Simulation summary

a HgSn2S3(001) slab in I4/mmm (17.7 Å slab) was studied in r²SCAN+SOC, where its vacuum work function equals 4.26 eV.
Within DFT (r2SCAN), a Co3Cr(100) slab in I4/mmm (5.2 Å slab) is found to have a vacuum work function of 4.20 eV.
an Al5ZnCo4(110) slab in P4/mmm (4.0 Å slab) was studied in DFT (r2SCAN), where its vacuum work function equals 4.73 eV.
A (110) film of Pt5Ta (around 14 Å thick, {311} surface in the parent cubic setting) was studied in vdW-DF-C09, where its vacuum work function equals 5.25 eV.
The (10-10) surface of CrNi5 in P-62m (3.7 Å film) was studied in DFT (r2SCAN) (remark: doubtful), where its vacuum work function equals 4.28 eV.
a Co4MnGe6(001) slab in I-42m (4.3 Å slab) was studied in hybrid DFT (HSE06) (remark: doubtful), where its vacuum work function equals 4.96 eV.
Within r²SCAN+rVV10, a sheet of InGaSSe2 in R3m (3 layers) (remark: doubtful) is found to have a vacuum work function of 3.58 eV.
A sheet of V2PtS6 in C2/m (1L) was studied in DFT (LDA), where its vacuum work function equals 5.73 eV.
The (0001) surface of Cu2HfP2 in P-3m1 (12.1 Å film) was studied in hybrid DFT (HSE06), where its vacuum work function equals 4.33 eV.
an In2AgCa3(110) slab in P4/mmm (10.5 Å slab) was studied in r²SCAN+SOC, where its vacuum work function equals 3.02 eV.
Within r²SCAN+SOC, a CoZrC(10-10) slab in P-62m (5.1 Å slab) is found to have a vacuum work function of 3.32 eV.
A (010) film of InTi5 (t ≈ 12 Å, outermost Ti atoms replaced with Nb) was studied in DFT (r2SCAN), where its vacuum work function equals 4.64 eV.
an In3ZnAg3(0001) slab in P63/mmc (4.5 Å slab) was studied in DFT (r2SCAN), where its vacuum work function equals 3.93 eV.
A (0001) film of Bi3Mn2 (thickness: approx. 9 Å) was studied in hybrid DFT (HSE06), where its vacuum work function equals 3.82 eV.
an Al2Fe8Si(001) slab in C2/m (15.8 Å slab) was studied in DFT-PBEsol, where its vacuum work function equals 4.23 eV.
Within r²SCAN+rVV10, an Al5CuCo2Ru2(110) slab in P4/mmm (8.4 Å slab) is found to have a vacuum work function of 4.92 eV.